Calculated properties

Y3Zn2Ga in P4/mmm, No. 123 by DFT (r2SCAN) → interband ε2 at 0.5 eV 14, interband ε2 at 0.75 eV 7.4, interband ε2 at 1 eV 14, interband ε2 at 1.25 eV 24, interband ε2 at 1.5 eV 30, interband ε2 at 2 eV 20
Rh7Pt5 in C2/m, No. 12 by DFT (r2SCAN) → interband ε2 at 3 eV 13, interband ε2 at 5 eV 4.0
Pd2AlSn in P4/mmm, No. 123 by DFT (r2SCAN) → interband ε2 at 3 eV 8.7, interband ε2 at 5 eV 7.4
La2Ga3Al2 in Cmcm, No. 63 by DFT (r2SCAN) → interband ε2 at 3 eV 16, interband ε2 at 5 eV 7.1
Ag6Al5 in P-1 by DFT (r2SCAN) → interband ε2 at 3 eV 9.9, interband ε2 at 5 eV 3.5
1T-PdSe2 in P-3m1, No. 164 by r²SCAN+rVV10 → interband ε2 at 0.5 eV 48, interband ε2 at 0.75 eV 55, interband ε2 at 1 eV 49, interband ε2 at 1.25 eV 41, interband ε2 at 1.5 eV 34, interband ε2 at 2 eV 31
Li2PtAl in F-43m by DFT (r2SCAN) → interband ε2 at 3 eV 3.4, interband ε2 at 5 eV 5.0
ordered MgIn0.5Ga0.5 in P4/mmm, No. 123 by DFT (r2SCAN) → interband ε2 at 3 eV 9.7, interband ε2 at 5 eV 1.5
Y2Ni2Zn3 in C2/m, No. 12 by DFT (r2SCAN) → interband ε2 at 0.5 eV 70, interband ε2 at 0.75 eV 53, interband ε2 at 1 eV 40, interband ε2 at 1.25 eV 29, interband ε2 at 1.5 eV 22, interband ε2 at 2 eV 17
ScHfIrPd in F-43m, No. 216 by DFT (r2SCAN) → interband ε2 at 0.5 eV 44, interband ε2 at 0.75 eV 45, interband ε2 at 1 eV 43, interband ε2 at 1.25 eV 22, interband ε2 at 1.5 eV 15, interband ε2 at 2 eV 8.3
SrIr4Ga6 in P-6m2, No. 187 by DFT (r2SCAN) → interband ε2 at 0.5 eV 71, interband ε2 at 0.75 eV 64, interband ε2 at 1 eV 56, interband ε2 at 1.25 eV 44, interband ε2 at 1.5 eV 28, interband ε2 at 2 eV 20
Co2Ir in P6/mmm by DFT (r2SCAN) → interband ε2 at 3 eV 20, interband ε2 at 5 eV 6.2
WNi9Al2 in P4/mmm, No. 123 by DFT (r2SCAN) → interband ε2 at 3 eV 18, interband ε2 at 5 eV 6.8
CaLaNi2P2 in P-3m1, No. 164 by DFT (r2SCAN) → interband ε2 at 0.5 eV 40, interband ε2 at 0.75 eV 30, interband ε2 at 1 eV 17, interband ε2 at 1.25 eV 10, interband ε2 at 1.5 eV 7.4, interband ε2 at 2 eV 15
MgPt3 in Cmmm by DFT (r2SCAN) → interband ε2 at 3 eV 9.7, interband ε2 at 5 eV 5.6
CaLaRhPt in Amm2, No. 38 by DFT (r2SCAN) → interband ε2 at 0.5 eV 40, interband ε2 at 0.75 eV 38, interband ε2 at 1 eV 36, interband ε2 at 1.25 eV 34, interband ε2 at 1.5 eV 23, interband ε2 at 2 eV 22
VMnIr6 in P4/mmm, No. 123 by DFT (r2SCAN) → interband ε2 at 0.5 eV 103, interband ε2 at 0.75 eV 66, interband ε2 at 1 eV 51, interband ε2 at 1.25 eV 51, interband ε2 at 1.5 eV 50, interband ε2 at 2 eV 46
ScRuPtIn in F-43m by DFT (r2SCAN) → interband ε2 at 3 eV 16, interband ε2 at 5 eV 9.8
Ca6Bi2ON in Fm-3m, No. 225 by DFT (r2SCAN) → interband ε2 at 3 eV 8.5, interband ε2 at 5 eV 7.9
Y11Zn4Al9 in Cmmm, No. 65 by DFT (r2SCAN) → interband ε2 at 0.5 eV 49, interband ε2 at 0.75 eV 38, interband ε2 at 1 eV 30, interband ε2 at 1.25 eV 26, interband ε2 at 1.5 eV 27, interband ε2 at 2 eV 24
In12GaSn3 in P4/mmm by DFT (r2SCAN) → interband ε2 at 3 eV 5.9, interband ε2 at 5 eV 1.1
Sc4Pt3In in P4/mmm, No. 123 by DFT (r2SCAN) → interband ε2 at 0.5 eV 74, interband ε2 at 0.75 eV 36, interband ε2 at 1 eV 22, interband ε2 at 1.25 eV 12, interband ε2 at 1.5 eV 7.7, interband ε2 at 2 eV 6.0
TiPd2Bi in P4/mmm, No. 123 by DFT (r2SCAN) → interband ε2 at 0.5 eV 25, interband ε2 at 0.75 eV 18, interband ε2 at 1 eV 20, interband ε2 at 1.25 eV 32, interband ε2 at 1.5 eV 29, interband ε2 at 2 eV 30
Ca3Au9Sn2 in Immm, No. 71 by DFT (r2SCAN) → interband ε2 at 0.5 eV 96, interband ε2 at 0.75 eV 71, interband ε2 at 1 eV 47, interband ε2 at 1.25 eV 32, interband ε2 at 1.5 eV 25, interband ε2 at 2 eV 14
CrRuPt2 in P4/mmm, No. 123 by DFT (r2SCAN) → interband ε2 at 3 eV 25, interband ε2 at 5 eV 6.3
CaNiRh2Ga4 in R-3m, No. 166 by DFT (r2SCAN) → interband ε2 at 3 eV 8.5, interband ε2 at 5 eV 6.4
LaZnGa in P6_3/mmc, No. 194 by DFT (r2SCAN) → interband ε2 at 0.5 eV 91, interband ε2 at 0.75 eV 31, interband ε2 at 1 eV 25, interband ε2 at 1.25 eV 24, interband ε2 at 1.5 eV 22, interband ε2 at 2 eV 16
Pt2ZnGa3 in Pmc2_1, No. 26 by DFT (r2SCAN) → interband ε2 at 3 eV 17, interband ε2 at 5 eV 8.6
V2Fe2Co2GeSi in P-4m2 by DFT (r2SCAN) → interband ε2 at 3 eV 24, interband ε2 at 5 eV 9.1
Zr6CON2 in R3, No. 146 by DFT (r2SCAN) → interband ε2 at 0.5 eV 64, interband ε2 at 0.75 eV 39, interband ε2 at 1 eV 30, interband ε2 at 1.25 eV 23, interband ε2 at 1.5 eV 17, interband ε2 at 2 eV 13
Sr2NiZn3Ga4 in P-4m2 by DFT (r2SCAN) → interband ε2 at 0.5 eV 77, interband ε2 at 0.75 eV 36, interband ε2 at 1 eV 25, interband ε2 at 1.25 eV 22, interband ε2 at 1.5 eV 27, interband ε2 at 2 eV 12
Zr4Al in I4/m by DFT (r2SCAN) → interband ε2 at 3 eV 15, interband ε2 at 5 eV 7.8